## MgO2Zn (P3m1), O_i^0, 36 atoms per supercell, pure elements as reference
PBEsol results
formation energy: 1.44 eV

## N3TaTiW (P3m1), v_N^0 (next to 3 Ti and 3 W), 24 atoms per supercell, pure elements as reference
PBEsol results
formation energy: 3.99 eV

## 2H-tungsten diselenide, v_Se^0, W-rich limit, 24-atom supercell
PBEsol results
remark: doubtful: it includes the strain energy of another functional's geometry
formation energy: 2.23 eV

## ZnGeP2 (ZGP) (P-4m2), Zn_Ge^0, 32 atoms per supercell, pure elements as reference
PBE results
remark: doubtful: it includes the strain energy of another functional's geometry
formation energy: 0.64 eV